Simulation summary

Q: What does PBEsol give for a neutral Si vacancy (site 1 of 4) in SnGeSi14 (P-4m2) (32-atom cell) (remark: doubtful: the moment doesn't fit the electron count, so bands are partly filled on this k-mesh)?
A: The calculated HOMO-LUMO gap is 0.000 eV.

Task: estimate the SCAN result for Ga substituting for Ge (site 1 of 2) in 4H-Ge (P63/mmc) (1 in 32).
Answer: calculated HOMO-LUMO gap 0.000 eV

Q: What does r²SCAN give for indium substituting for mercury (next to 4 S) in ordered Cd$_{0.6}$Hg$_{0.4}$S$_{0.8}$Se$_{0.2}$ (R3m, No. 160) (doped with 25% indium)?
A: The calculated HOMO-LUMO gap is 0.000 eV.

Q: What does r²SCAN+D4 give for nitrogen substituting for oxygen in rhombohedral LAO (doped with 16.7% nitrogen)?
A: The calculated HOMO-LUMO gap is 0.000 eV.

Q: What does PBE give for ordered Ga$_{0.25}$In$_{0.75}$As (R3m, No. 160)?
A: The calculated HOMO-LUMO gap is 0.000 eV.

Q: What does HSEsol give for bismuth substituting for tellurium (site 3 of 3) in ordered RbTe$_{0.5}$S$_{0.5}$ (P3, No. 143) (1/9 substitution)?
A: The calculated HOMO-LUMO gap is 0.811 eV, the net magnetic moment of the simulation cell (spin only) is 1 μB and the largest local magnetic moment (spin contribution) is 0.448 μB.

Task: estimate the PBE result for As substituting for Si (site 1 of 5) in Ge3Si5 (Pm) (10% As).
Answer: calculated HOMO-LUMO gap 0.000 eV

Q: What does LDA give for lead substituting for thallium in CdTl$_2$GeTe$_4$ (I$\bar{4}$2m, No. 121) (doped with 25% lead)?
A: The calculated HOMO-LUMO gap is 0.000 eV.

Q: What does PBEsol give for neutral interstitial aluminum in Al$_2$NP (R3m, No. 160) (calculated in a cell of 28 atoms)?
A: The calculated HOMO-LUMO gap is 0.000 eV.

Task: estimate the r²SCAN+D3(BJ) result for silicon substituting for bismuth (3-fold site) in β-bismuth monoiodide (1/12 substitution).
Answer: calculated HOMO-LUMO gap 0.135 eV

Task: estimate the HSE06 result for phosphorus substituting for tellurium in a sheet of PtTe$_2$ (platinum ditelluride) (doped with 7.14% phosphorus).
Answer: calculated HOMO-LUMO gap 0.494 eV, net magnetic moment of the simulation cell (spin only) 1 μB and largest local magnetic moment (spin contribution) 0.219 μB

Q: What does PBEsol give for a neutral phosphorus antisite on the gallium site (next to 4 As) in ordered Ga$_{0.75}$Al$_{0.25}$P$_{0.5}$As$_{0.5}$ (P3m1, No. 156) (calculated in a cell of 32 atoms)?
A: The calculated HOMO-LUMO gap is 0.000 eV.